- Zr3Ge (space group P42/n, No. 86), (001)-oriented surface, Zr (out of ZrGe) termination above Ge (out of ZrGe), Zr, Zr, Zr, Zr, ZrGe, ZrGe and Zr: r2SCAN outer atoms move out from slab middle (Zr) -0.28 Å
- Pr(HPO3)(H2PO2)·2H2O (space group P212121, No. 19), (010)-oriented surface, HO termination above H: r²SCAN+rVV10 outer atoms move out from slab middle (H) -0.46 Å, outer atoms move out from slab middle (O) -0.17 Å
- Sr2Cu2ZrSe5 (space group C2/m), (20-1) surface, ending in half a plane of ZrSe2 over Cu: r2SCAN outer atoms move out from slab middle (Zr) -0.63 Å
- SrNi(SeO4)2 (space group R-3, No. 148), (10-14)-oriented surface, O termination above O and O: r²SCAN+U outer atoms move out from slab middle (O) -0.10 Å
- Y2AlGe3 (space group Pnma, No. 62), (100)-oriented surface, a half-occupied layer of Y termination above a half-occupied layer of Ge, a half-occupied layer of Y and Ge: r2SCAN outer atoms move out from slab middle (Y) -0.44 Å
- SrVHTeO6 (space group P21/c, No. 14), (001)-oriented surface, O termination above O and Sr: r2SCAN outer atoms move out from slab middle (O) 0.07 Å
- Zr4CuP (space group P4/mcc, No. 124), (001)-oriented surface, a half-occupied layer of CuP termination above 4 Zr: r2SCAN outer atoms move out from slab middle (Cu) 0.01 Å, outer atoms move out from slab middle (P) -0.32 Å
- Y4In2O (space group P21/m), (001) surface, ending in In over Y: r2SCAN outer atoms move out from slab middle (In) -0.18 Å
- MnCo5Al6 (space group Cmmm, No. 65), (100)-oriented surface, MnCo5Al6 termination above MnCo5Al6: r2SCAN outer atoms move out from slab middle (Mn) 0.35 Å
- CuTi2(PO4)3 (space group R-3c, No. 167), (01-12)-oriented surface, a half-occupied layer of Cu termination above O: r2SCAN outer atoms move out from slab middle (Cu) -0.53 Å
- Li2SnF6 (space group P42/mnm, No. 136), (001)-oriented surface, LiF2 termination above SnF2: r2SCAN outer atoms move out from slab middle (F) -0.03 Å, outer atoms move out from slab middle (Li) -0.19 Å
- Co2B (space group I4/mcm, No. 140), (211)-oriented surface, B termination above Co: r2SCAN outer atoms move out from slab middle (B) -0.16 Å